Simulation summary

* tetragonal CaCsAs (space group P4/nmm, No. 129): DFT (PBEsol) (remark: without LO-TO splitting) highest phonon wavenumber at q = 0 (without LO–TO splitting) 217 cm⁻¹
* MoSeTe (space group R3m), +1.5% biaxial strain in the (0001) plane: HSE12 calculated bandgap energy 1.18 eV
* Cs3Cd2Cl7 (space group I4/mmm): r2SCAN meta-GGA volume 31.8 Å³ per atom
* orthorhombic Al3Ga2P3As2 (space group Imm2, No. 44), at 2 GPa: r2SCAN meta-GGA volume 20.9 Å³ per atom
* rhombohedral Sr2BaLi3P3 (space group R32, No. 155): WC calculated bandgap energy 0.84 eV
* Ca3S2Se (space group Immm): r2SCAN+D3(BJ) (remark: doubtful: it includes the strain energy of another functional's geometry) E_form -2.48 eV per atom
* tetragonal GeSi3 (space group P-4m2, No. 115), at 0.5 GPa: r2SCAN meta-GGA frequency of the lowest Γ-point optical mode (negative values denote imaginary frequencies) 128.1 cm⁻¹, lattice thermal conductivity at 300 K, averaged over x, y and z 88.27 W/m·K, κL perpendicular to c at 300 K 93.89 W/m·K, κl,avg (300 K, no isotope scattering) 98.95 W/m·K; vs measured: Si0.75Ge0.25 (alloy, amorphous): thermal conductivity 0.76 W/(m K) (film, differential 3-omega), thermal conductivity 0.76 W/(m K) (298 K, sputtered film, out-of-plane)
* GaAs (space group P42/mnm), +3.6% biaxial strain in the (001) plane, other dimensions held: Tersoff (force field) frequency of the lowest Γ-point optical mode (negative values denote imaginary frequencies) 40.53 cm⁻¹
* cubic AgCu (space group Fd-3m, No. 227): EAM (force field) bulk modulus K 115 GPa
* W6ZnSi (space group Pm-3): HSE06 hybrid DFT frequency of the lowest Γ-point optical mode (negative values denote imaginary frequencies) 124.4 cm⁻¹
* MgBe2ZnS4 (space group P-42m), -1% biaxial strain in the (001) plane: DFT (PBEsol) E(ε) − E(0) 1.193 meV per atom, mean biaxial stress (tension positive) -1.119 GPa
* Hf3SSe5 (space group P31m): SCAN electron effective mass 0.50 m₀
* tetragonal Ru2TaZr (space group P4/mmm, No. 123): rev-vdW-DF2 DOS near EF (about ±0.2 eV) 0.854 states/eV per atom, average vF 3.286 10⁵ m/s
* tetragonal Al2TeSe4 (space group I4/m, No. 87): r2SCAN meta-GGA frequency of the lowest Γ-point optical mode (negative values denote imaginary frequencies) 91.33 cm⁻¹, lattice thermal conductivity at 300 K, averaged over x, y and z 4.633 W/m·K, κL perpendicular to c at 300 K 3.846 W/m·K, c-axis lattice thermal conductivity at 300 K 6.208 W/m·K, κl,avg (300 K, no isotope scattering) 4.741 W/m·K
* cubic Zn4PdSr (space group F-43m, No. 216): SevenNet-0 (machine-learned potential) (remark: without LO-TO splitting) highest phonon wavenumber at q = 0 (without LO–TO splitting) 226 cm⁻¹
* tetragonal Ag5ScSi (space group P4/mmm, No. 123): HISS calculated bandgap energy 0.00 eV
* triclinic SrAs2Se4 (space group P1, No. 1): r2SCAN meta-GGA volume 29.8 Å³ per atom
* monoclinic Sn3InLu2O6 (space group C2/m, No. 12), (010) plane strained biaxially by -1%: DFT (PBEsol) frequency of the lowest Γ-point optical mode (negative values denote imaginary frequencies) 43.46 cm⁻¹
* hexagonal PdBaP (space group P63/mmc, No. 194): r2SCAN meta-GGA (remark: without LO-TO splitting) highest phonon wavenumber at q = 0 (without LO–TO splitting) 265 cm⁻¹
* tetragonal Ag2RuZr (space group P4/mmm, No. 123): OFR2 (remark: doubtful) average vF 4.863 10⁵ m/s
* hexagonal Ga3NiCu2Zr3 (space group P-62m, No. 189): DFT-LDA DOS near EF (about ±0.2 eV) 0.504 states/eV per atom
* zincblende BeTe: DFT (PBEsol) volume 22.0 Å³ per atom
* AuPS2 (space group Pm), +2% biaxial strain in the (100) plane, other dimensions held: vdW-DF2 frequency of the lowest Γ-point optical mode (negative values denote imaginary frequencies) 52.54 cm⁻¹
* Y2CSe (space group P63/mmc): PET-OMAD-S (machine-learned potential) C44 73.93 GPa, Hill-averaged Poisson ratio 0.222, longitudinal wave speed cL in a polycrystal 5.806 km/s, speed of sound (shear waves, polycrystal) 3.471 km/s, Debye characteristic temperature from elastic data 423.9 K